DFT results

We ran transition-state theory on optB88-vdW//r²SCAN+rVV10 on the reaction Ru(EtCp)(NC4H4) → C11H12NRu* + H* (by C-H scission, on the surface's metal atoms; Ru(EtCp)(NC4H4) = (ethylcyclopentadienyl)(pyrrolyl)ruthenium) at a full inhibitor layer of acetic acid (bound by AcOH → C2H3O2* + ½ H2; 5.6 per nm²), less one molecule per cell, on bare TiN(100) (1.78 nm² cell, gas at 10 Pa) (remark: not checked against measurements; assumes that the H is carried off; from a constrained structure, not a true saddle; its electronic state is in doubt; other bonds change too; with estimated vibrations) and found that its log10 of the net rate per site in s⁻¹, ignoring competing reactions (150 °C) is -7.7, its log10 of the net rate per site in s⁻¹, ignoring competing reactions (250 °C) is -3.8 and its log10 of the net rate per site in s⁻¹, ignoring competing reactions (350 °C) is -2.5.
When the reaction O-[C3H9Si]* + Hf(NMe2)4 → O-Hf(NMe2)3* + [C3H9Si]NMe2 (Hf(NMe2)4 = tetrakis(dimethylamido)hafnium) at a full inhibitor layer of (dimethylamino)trimethylsilane (bound by SiMe3(NMe2) + H* → SiC3H9* + C2H7N; 2.5 per nm²), less one molecule per cell, on amorphous Si2N2O with 1.7 NH2, 3.4 OH and 3.4 NH per nm² (1.18 nm² cell, gas at 10 Pa) is calculated with transition-state theory on HSE06-D3(BJ)//r²SCAN+rVV10 (remark: not checked against measurements; from a constrained structure, not a true saddle; its edge-sharing tetrahedra may be unusually reactive; one patch of a glass that a learned potential made; the slab has a lower form; with estimated vibrations), the log10 of the net rate per site in s⁻¹, ignoring competing reactions (150 °C) is -27.9, the log10 of the net rate per site in s⁻¹, ignoring competing reactions (250 °C) is -23.9 and the log10 of the net rate per site in s⁻¹, ignoring competing reactions (350 °C) is -21.1.
We ran transition-state theory on rev-vdW-DF2//r²SCAN+rVV10 on the reaction N-H* + Rh(acac)3 → N-Rh(acac)2* + Hacac (Rh(acac)3 = tris(acetylacetonato)rhodium) on non-crystalline Si3N4 with 4.3 surface NH2 and 4.3 surface NH per square nanometer (2.33 nm² periodic slab, gas held at 10 Pa) (remark: this method missed its lab check on sticking probabilities; a lower path may exist; its edge-sharing tetrahedra may be unusually reactive; one patch of a glass that a learned potential made; the slab has a lower form) and found that its log10 of the net rate per site in s⁻¹, ignoring competing reactions (150 °C) is -11.7, its log10 of the net rate per site in s⁻¹, ignoring competing reactions (250 °C) is -10.1, its log10 of the net rate per site in s⁻¹, ignoring competing reactions (350 °C) is -9.0 and its log10 of the net rate per site in s⁻¹, ignoring competing reactions (450 °C) is -8.1.
When the reaction WF6 → WF5* + F* at a full inhibitor layer of butanethiol (bound by BuSH → C4H9S* + ½ H2; 6.1 per nm²) on bare W(110) slab (1.48 nm² periodic slab, gas held at 10 Pa) is calculated with transition-state theory on r²SCAN+rVV10 (remark: not checked against measurements; from a constrained structure, not a true saddle; its electronic state is in doubt; the adsorbed precursor is ionized, so this holds only at about one per cell; the final products' energy is unknown; the inhibitors move aside, over an unknown barrier; the top may be a constrained point on the way into the layer; with estimated vibrations), the log10 of the net rate per site in s⁻¹, ignoring competing reactions (250 °C) is -18.6, the log10 of the net rate per site in s⁻¹, ignoring competing reactions (400 °C) is -14.4 and the log10 of the net rate per site in s⁻¹, ignoring competing reactions (550 °C) is -11.6.
We ran transition-state theory on r²SCAN+rVV10 on the reaction Si-H* + MoCl5 → Si-MoCl4* + HCl on Si0.5Ge0.5(100)-2×1 surface with one hydrogen atom bonded to each end of every dimer (1.22 nm² periodic slab, gas held at 10 Pa) (remark: this method missed its lab check on sticking probabilities; one random arrangement of the alloy; with estimated vibrations) and found that its log10 of the net rate per site in s⁻¹, ignoring competing reactions (150 °C) is 0.7, its log10 of the net rate per site in s⁻¹, ignoring competing reactions (250 °C) is 0.5, its log10 of the net rate per site in s⁻¹, ignoring competing reactions (350 °C) is 0.4 and its log10 of the net rate per site in s⁻¹, ignoring competing reactions (450 °C) is 0.4.
We ran transition-state theory on optB88-vdW//r²SCAN+rVV10 on the reaction O-H* + Hf(NMe2)4 → O-Hf(NMe2)3* + HNMe2 (Hf(NMe2)4 = tetrakis(dimethylamido)hafnium) on hydroxylated rutile SnO2 (110) slab with 4.7 terminal OH/nm² and 4.7 bridging OH/nm² (1.29 nm² periodic slab, gas held at 10 Pa) (remark: r2SCAN+rVV10 missed its lab check on sticking probabilities; a lower, reacted state exists; an electron probably moves on adsorption; an upper limit; includes a surface proton's move; no saddle was found; sensitive to the slab's thickness) and found that its log10 of the net rate per site in s⁻¹, ignoring competing reactions (150 °C) is 4.1, its log10 of the net rate per site in s⁻¹, ignoring competing reactions (250 °C) is 4.1, its log10 of the net rate per site in s⁻¹, ignoring competing reactions (350 °C) is 4.0 and its log10 of the net rate per site in s⁻¹, ignoring competing reactions (450 °C) is 4.0.
We ran transition-state theory on r²SCAN+rVV10 on the reaction Co(CO)3(NO) → Co(CO)3* + NO* at a full inhibitor layer of (dimethylamino)trimethylsilane (bound by SiMe3(NMe2) → SiC5H14N* + ½ H2; 1.9 per nm²) on bare Ru(0001) slab (1.57 nm² periodic slab, gas held at 10 Pa) (remark: not checked against measurements; from a constrained structure, not a true saddle; the inhibitors move aside, over an unknown barrier; the rate leaves out the wait in a deeper state, so may be far too fast; the top may be a constrained point on the way into the layer; with estimated vibrations) and found that its log10 of the net rate per site in s⁻¹, ignoring competing reactions (150 °C) is -5.3, its log10 of the net rate per site in s⁻¹, ignoring competing reactions (250 °C) is -4.4 and its log10 of the net rate per site in s⁻¹, ignoring competing reactions (350 °C) is -3.8.
We ran transition-state theory on optB88-vdW//r²SCAN+rVV10 on the reaction O-H* + GaCl3 → O-GaCl2* + HCl on amorphous HfO2 with 6.7 OH per nm² (1.19 nm² cell, gas at 10 Pa) (remark: r2SCAN+rVV10 missed its lab check on sticking probabilities; a by-product's leaving isn't counted; a lower path may exist; an upper limit; includes a surface proton's move; one patch of a glass that a learned potential made; the adsorbed product is no minimum; the products lie above the transition state; the saddle covers only an earlier part of the step; with estimated vibrations) and found that its log10 of the net rate per site in s⁻¹, ignoring competing reactions (150 °C) is -1.1, its log10 of the net rate per site in s⁻¹, ignoring competing reactions (250 °C) is 1.5, its log10 of the net rate per site in s⁻¹, ignoring competing reactions (350 °C) is 3.2 and its log10 of the net rate per site in s⁻¹, ignoring competing reactions (450 °C) is 4.0.
We ran transition-state theory on rev-vdW-DF2//r²SCAN+rVV10 on the reaction O-H* + Ru(PhEt)(Et-chd) → O-Ru(Et-chd)(PhEt·H)* (Ru(PhEt)(Et-chd) = (1-ethyl-1,4-cyclohexadiene)(ethylbenzene)ruthenium) on a-InGaZnO4 slab with 6.9 surface OH per nm² (1.16 nm² periodic slab, gas held at 10 Pa) (remark: this method missed its lab check on sticking probabilities; a higher saddle may lie on the way; a lower path may exist; an unconfirmed saddle; crowded by its periodic images; from a constrained structure, not a true saddle; one patch of a glass that a learned potential made; the product can fall back, so it assumes a further step that takes 1 s; the slab has a lower form; with estimated vibrations) and found that its log10 of the net rate per site in s⁻¹, ignoring competing reactions (150 °C) is -13.9, its log10 of the net rate per site in s⁻¹, ignoring competing reactions (250 °C) is -14.4, its log10 of the net rate per site in s⁻¹, ignoring competing reactions (350 °C) is -14.7 and its log10 of the net rate per site in s⁻¹, ignoring competing reactions (450 °C) is -14.9.
When the reaction O-[C3H9Si]* + Ru(EtCp)(NC4H4) → O-Ru(NC4H4)* + [C3H9Si]EtCp (Ru(EtCp)(NC4H4) = (ethylcyclopentadienyl)(pyrrolyl)ruthenium) at a full inhibitor layer of (dimethylamino)trimethylsilane (bound by SiMe3(NMe2) + H* → SiC3H9* + C2H7N; 2.8 per nm²) on a-SiO2 slab with 4.1 surface OH per nm² (1.45 nm² periodic slab, gas held at 10 Pa) is calculated with transition-state theory on r²SCAN+rVV10 (remark: not checked against measurements; from a constrained structure, not a true saddle; one patch of a glass that a learned potential made; the final products' energy is unknown; the slab has a lower form; with estimated vibrations), the log10 of the net rate per site in s⁻¹, ignoring competing reactions (150 °C) is -49.2, the log10 of the net rate per site in s⁻¹, ignoring competing reactions (250 °C) is -40.2 and the log10 of the net rate per site in s⁻¹, ignoring competing reactions (350 °C) is -34.1.
We ran transition-state theory on r²SCAN+rVV10 on the reaction Ru(PhEt)(Et-chd) → Ru(PhEt)* + Et-chd* (Ru(PhEt)(Et-chd) = (1-ethyl-1,4-cyclohexadiene)(ethylbenzene)ruthenium) at a full inhibitor layer of pyridine (bound by pyridine → C5H4N* + ½ H2; 4.7 per nm²) on bare Cu(111) slab (1.48 nm² periodic slab, gas held at 10 Pa) (remark: not checked against measurements; a surface atom is drawn up, over an unknown barrier; from a constrained structure, not a true saddle; its electronic state is in doubt; the final products' energy is unknown; with estimated vibrations) and found that its log10 of the net rate per site in s⁻¹, ignoring competing reactions (150 °C) is -40.7, its log10 of the net rate per site in s⁻¹, ignoring competing reactions (250 °C) is -32.8 and its log10 of the net rate per site in s⁻¹, ignoring competing reactions (350 °C) is -27.4.
When the reaction MoO2Cl2 → MoOCl2* + O* at a full inhibitor layer of butanethiol (bound by BuSH → C4H9S* + ½ H2; 7.0 per nm²), less one molecule per cell, on bare Rh(111) slab (0.99 nm² periodic slab, gas held at 10 Pa) is calculated with transition-state theory on r²SCAN+rVV10 (remark: not checked against measurements; an unconfirmed saddle; r2SCAN+rVV10's magnetism here may be an artefact; the product can fall back, so it assumes a further step that takes 1 s; the reference layer relaxed to a lower form; with estimated vibrations), the log10 of the net rate per site in s⁻¹, ignoring competing reactions (250 °C) is -19.3, the log10 of the net rate per site in s⁻¹, ignoring competing reactions (400 °C) is -17.9 and the log10 of the net rate per site in s⁻¹, ignoring competing reactions (550 °C) is -17.0.
When the reaction MoF6 → MoF5* + F* at a full inhibitor layer of butylphosphonic acid (bound by BuPO3H2 + OH* → PC4H10O3* + H2O; 5.4 per nm²), less one molecule per cell, on a-Al2O3 slab with 7.2 surface OH per nm² (1.11 nm² periodic slab, gas held at 10 Pa) is calculated with transition-state theory on optB88-vdW//r²SCAN+rVV10 (remark: not checked against measurements; a higher saddle may lie on the way; an unconfirmed saddle; one patch of a glass that a learned potential made; the product can fall back, so it assumes a further step that takes 1 s; the reference layer relaxed to a lower form; the slab has a lower form; with estimated vibrations), the log10 of the net rate per site in s⁻¹, ignoring competing reactions (250 °C) is -4.0.
When the reaction C4H9S* → C4H9* + S* at a full inhibitor layer of butanethiol (bound by BuSH → C4H9S* + H*; 2.5 per nm²) on clean TiC(100) surface (1.21 nm² of surface per supercell) is calculated with transition-state theory on rev-vdW-DF2//r²SCAN+rVV10 (remark: r2SCAN+rVV10 missed its lab check on layers' densities and losses; a product that is written as adsorbed lies loose; the loss may only thin the layer; the product can fall back, so it assumes a further step that takes 1 s; the products may lie far above their lowest places; with estimated vibrations), the log10 of the net rate per site in s⁻¹, ignoring competing reactions (150 °C) is -5.5, the log10 of the net rate per site in s⁻¹, ignoring competing reactions (250 °C) is -4.3, the log10 of the net rate per site in s⁻¹, ignoring competing reactions (350 °C) is -3.4 and the log10 of the net rate per site in s⁻¹, ignoring competing reactions (450 °C) is -2.8.
We ran transition-state theory on optB88-vdW//r²SCAN+rVV10 on the reaction Ru(EtCp)2 → C14H17Ru* + H* (by C-H scission, on the surface's metal atoms; Ru(EtCp)2 = bis(ethylcyclopentadienyl)ruthenium) at a full inhibitor layer of aniline (bound by aniline + OH* → C6H6N* + H2O; 3.8 per nm²), less one molecule per cell, on disordered RuO2 layer on Ru(0001), with 3.8 OH per nm² (a model of ruthenium's native oxide) (1.57 nm² cell, gas at 10 Pa) (remark: not checked against measurements; its electronic state is in doubt; one patch of a glass that a learned potential made; other bonds change too; the inhibitors move aside, over an unknown barrier; the product can fall back, so it assumes a further step that takes 1 s; with estimated vibrations) and found that its log10 of the net rate per site in s⁻¹, ignoring competing reactions (150 °C) is -7.9, its log10 of the net rate per site in s⁻¹, ignoring competing reactions (250 °C) is -6.9 and its log10 of the net rate per site in s⁻¹, ignoring competing reactions (350 °C) is -7.9.
When the reaction Si-H* + Ru(tmm)(CO)3 → Si-Ru(CO)3(tmm·H)* (Ru(tmm)(CO)3 = tricarbonyl(trimethylenemethane)ruthenium) on H-terminated Si(110) (one H per top-layer Si atom) (1.25 nm² periodic slab, gas held at 10 Pa) is calculated with transition-state theory on rev-vdW-DF2//r²SCAN+rVV10 (remark: this method missed its lab check on sticking probabilities; from a constrained structure, not a true saddle; the product can fall back, so it assumes a further step that takes 1 s; with estimated vibrations), the log10 of the net rate per site in s⁻¹, ignoring competing reactions (150 °C) is -16.0, the log10 of the net rate per site in s⁻¹, ignoring competing reactions (250 °C) is -15.3, the log10 of the net rate per site in s⁻¹, ignoring competing reactions (350 °C) is -14.9 and the log10 of the net rate per site in s⁻¹, ignoring competing reactions (450 °C) is -14.6.